Computed values

* CaMg8Al4 (C2/m), neutral Al-on-Mg antisite (14-fold site), 26-atom cell, from the pure elements: DFT-PBEsol E<sub>f</sub> 0.16 eV
* Cd7S6Se (R3m), neutral H interstitial, 42-atom cell, from the pure elements: PET-MAD-S 1.6+D3(BJ) (machine-learned potential) E<sub>f</sub> 1.08 eV
* BaSr<sub>2</sub>ZnF<sub>8</sub> (P2/m, no. 10), neutral F vacancy (4-fold site), 36-atom supercell, referenced to the pure elements: AM05 (remark: doubtful: it includes the strain energy of another functional's geometry) E<sub>f</sub> 5.84 eV
* Si<sub>6</sub>CGe<sub>5</sub> (Pm, no. 6), neutral Si vacancy (site 2 of 6), 24-atom supercell, referenced to the pure elements: rev-vdW-DF2 E<sub>f</sub> 1.95 eV
* MgSc<sub>4</sub>Ag<sub>5</sub> (P4/mmm, no. 123), neutral Mg-on-Sc antisite (site 2 of 2), 40-atom supercell, referenced to the pure elements: SOGGA11 (remark: doubtful: it includes the strain energy of another functional's geometry) E<sub>f</sub> 0.03 eV
* MgZn<sub>6</sub>Te<sub>7</sub> (R3m, no. 160), neutral Te vacancy (site 3 of 7), 42-atom supercell, referenced to the pure elements: hybrid DFT (HSE06) (remark: doubtful: it includes the strain energy of another functional's geometry) E<sub>f</sub> 3.39 eV
* MnFe<sub>14</sub>Zn (Cmmm, no. 65), neutral Fe vacancy (site 4 of 6), 32-atom supercell, referenced to the pure elements: DFT (r2SCAN) (remark: doubtful: the cell may not be fully relaxed) E<sub>f</sub> 2.22 eV
* MgScCuZn (F-43m, no. 216), neutral Mg-on-Cu antisite, 32-atom supercell, referenced to the pure elements: SOGGA (remark: doubtful: it includes the strain energy of another functional's geometry) E<sub>f</sub> 0.43 eV